DFT results

Q: What does HSE06@PBE give for MgCdZn2S4 (Amm2)?
A: The theoretical minimum vertical band gap is 3.031 eV.